DFT results

At the DFT-HSE06 level, orthorhombic H1 Na3 O2 (Pnma) shows a theoretical energy gap of 3.06 eV. According to DFT-HSE06, Ge12Si11 (Pm-3n) has a theoretical energy gap of 2.17 eV. At the DFT-HSE06 level, triclinic Ag1 Ba12 In1 Lu22 O48 (P1) shows a theoretical energy gap of 1.57 eV. According to r2SCAN+rVV10, orthorhombic C1 F6 O2 Te1 (Cmmm) has a theoretical energy gap of 3.99 eV. At the an optimally tuned hybrid with spin-orbit coupling level, CaY2HfSe6 (C2/m) shows a theoretical energy gap of 2.41 eV. At the HSE06 with spin-orbit coupling level, tetragonal Ag2 Mg1 Si1 Te4 (I-4) shows a theoretical energy gap of 1.56 eV. According to DD-RSH-CAM with spin-orbit coupling, rhombohedral Cu1 Lu1 Se3 Zn1 (R3m) has a theoretical energy gap of 2.14 eV. At the DFT-HSE06 level, tetragonal F6 Sn1 Sr1 (P42/m) shows a theoretical energy gap of 7.43 eV. According to DFT-HSE06, cubic Cu3 Li1 S2 (Pn-3m) has a theoretical energy gap of 1.11 eV. At the r2SCANh level, CuMg30GaTi8N32 (P1) shows a theoretical energy gap of 1.88 eV. At the DFT-HSE06 level, monoclinic Ag2 Mg1 O4 Si1 (Pc) shows a theoretical energy gap of 2.46 eV. At the DFT-HSE06 level, Y2ZnTe4 (Pnma) shows a theoretical energy gap of 1.67 eV. According to DFT-HSE06, monoclinic K4 Mg3 Rb2 Se6 Si3 Te6 (C2) has a theoretical energy gap of 2.76 eV. At the DFT-HSE06 level, tetragonal Ag2 K1 O4 Sb1 (P4122) shows a theoretical energy gap of 1.67 eV. According to DFT-r2SCAN, hexagonal C2 Sc1 Ta1 (P63/mmc) has a theoretical energy gap of 0.00 eV. According to G0W0 with spin-orbit coupling, rhombohedral ordered Mg0.75Zn0.25Sc2Se4 (R3m) has a theoretical energy gap of 2.23 eV. At the rev-vdW-DF2 level, rhombohedral Ga1 O3 Sb1 (R-3) shows a theoretical energy gap of 3.05 eV. According to DFT-HSE06, trigonal Hf1 I18 Mg3 Sn4 (P3) has a theoretical energy gap of 2.56 eV. At the r2SCANh level, tetragonal As8 Bi1 Ga32 P23 (P-42m) shows a theoretical energy gap of 1.93 eV. At the DFT-r2SCAN level, tetragonal Ba4 F8 Li2 O1 (P4/mmm) shows a theoretical energy gap of 3.25 eV. At the DFT-HSE06 level, orthorhombic F1 Nb2 O7 Ta1 (Pmmn) shows a theoretical energy gap of 3.89 eV. According to HSE06 with spin-orbit coupling, cubic ordered Sn0.125Ge0.5Si0.375 (P-43m) has a theoretical energy gap of 0.67 eV. At the DFT-r2SCAN level, hexagonal In2 N8 Zr7 (P-6m2) shows a theoretical energy gap of 0.00 eV. At the DFT-HSE06 level, tetragonal Al2 Se1 Si1 (I-42d) shows a theoretical energy gap of 1.78 eV. Experimentally, As4O6 (Fd-3m) has a band gap of 4.0 eV (senarmontite type). According to r2SCAN+rVV10, arsenolite (As4O6) (Fd-3m) has a theoretical energy gap of 4.50 eV. According to DFT-HSE06, Mg2Si5C5O4 (P3m1) has a theoretical energy gap of 2.36 eV. At the HSE06+D3 level, orthorhombic O5 Ti1 Tl2 (Pnma) shows a theoretical energy gap of 2.04 eV. According to DFT-r2SCAN, monoclinic B2 Ba1 Ir1 Ru1 (C2/c) has a theoretical energy gap of 0.00 eV. According to DFT-HSE06, Li2ZnMn3O8 (P213) has a theoretical energy gap of 3.54 eV. According to DFT-HSE06, triclinic Ag1 Cd10 Gd1 O8 S4 (P1) has a theoretical energy gap of 1.42 eV. According to DFT-HSE06, orthorhombic Hg1 Pd1 Te18 Zn17 (Pmn21) has a theoretical energy gap of 1.39 eV. Experiment gives SnO2 (P42/mnm) a band gap of 3.5 eV (n-type electrode). At the DFT-HSE06 level, rutile SnO2 shows a theoretical energy gap of 2.84 eV.